Computed values

We ran HSE06-D3(BJ)//r2SCAN+rVV10 on the etch step (*Si)(*SiH)2SiH + NH3(g) → (*Si)(*SiH)SiH(NH2) + *SiH2 (NH3 breaking the Si-Si chain bond) on Si(110) with a monolayer of H (one on each outermost Si atom) (1.25 nm² slab model) (remark: its k-points omit Γ, so the gap may be too wide) and found that its calculated thin-slab bandgap (before the etch step, surface states included) is 2.51 eV, its E_HOMO − E_vac of the slab before reaction is -5.54 eV, its vacuum-referenced lowest unoccupied eigenvalue of the slab prior to the step is -3.03 eV, its calculated HOMO–LUMO gap of the thin slab at the transition state, including surface states is 2.23 eV and its calculated energy gap E_g of the thin slab with its surface states after reaction, before product desorption is 2.48 eV.
We ran HSE06-D3(BJ)//r2SCAN+rVV10 on the etch step (*O)SiF3 + H2(g) → *OH + SiHF3(g) (H2 breaking the last Si-O back bond; once the site has reacted with 2 HF) on a-SiO2 with 4.1 surface OH sites per nm² (reaction site: Si, initial bonds to F: 1.56, 1.57 and 1.57 Å, to O: 1.60 Å, bond broken: 1.60 Å, cell area: 1.45 nm²) (remark: one patch of a glass that a learned potential made; one site of one small amorphous model; the surface is metastable, as it has a lower form) and found that its calculated thin-slab bandgap (before the etch step, surface states included) is 7.52 eV, its E_HOMO − E_vac of the slab before reaction is -9.15 eV, its vacuum-referenced lowest unoccupied eigenvalue of the slab prior to the step is -1.63 eV, its calculated HOMO–LUMO gap of the thin slab at the transition state, including surface states is 7.45 eV, its calculated E_g (thin slab with surface states, after the step, any gaseous product desorbed) is 7.49 eV and its vacuum-referenced energy of the slab's highest occupied state after reaction and desorption of any volatile product is -9.05 eV.
We ran HSE06-D3(BJ)//r2SCAN+rVV10 on the etch step (*N)2(*NH)TiF + HF(g) → (*N)2TiF2···*NH2 (HF adding across the Ti-N back bond (to *NH); Ti in place of the reacting Si atom) on β-phase Si3N4 (0001) surface functionalized with NH2 at 6.0 groups/nm² and NH at 6.0 groups/nm² (1.50 nm² slab model) and found that its calculated thin-slab bandgap (before the etch step, surface states included) is 4.07 eV, its E_HOMO − E_vac of the slab before reaction is -5.10 eV, its vacuum-referenced lowest unoccupied eigenvalue of the slab prior to the step is -1.03 eV, its calculated HOMO–LUMO gap of the thin slab at the transition state, including surface states is 3.95 eV and its calculated energy gap E_g of the thin slab with its surface states after reaction, before product desorption is 3.66 eV.